Cu(111)-supported Pd5 cluster (without surface reaction) was studied in GGA-PBEsol (remark: the same calculation in r2SCAN+rVV10 missed its lab check), where its energy of the heaped or upright form less the flat-lying form equals 1.01 eV.